monoclinic CsRbIn<sub>2</sub>I<sub>6</sub> (Cm) by PET-OMAD-S+D3(BJ) (machine-learned potential) => average volume per atom 43.8 Å3/atom
LiSrZnF6 (P312), +1.5% biaxial strain in the (0001) plane by DFT-r2SCAN => length of lattice vector a 5.210 Å, c-axis length 5.153 Å, volumetric mass density 3.755 g cm⁻³, average nearest-neighbor distance ⟨d<sub>NN</sub>⟩ 2.005 Å, minimum distance from Li to its nearest neighbors 2.013 Å, longest Li–neighbour distance in the first coordination sphere 2.013 Å
TaMoGe₂Si₂ (Amm2) by RPA@r2SCAN => heat of formation -0.25 eV/atom
tetragonal Nb<sub>4</sub>MoAl (P4/mmm) by DFT-r2SCAN => average volume per atom 17.2 Å3/atom